DFT results

[RPBE] Cr5TlSe8 (C2/m): heat of formation = -0.52 eV/atom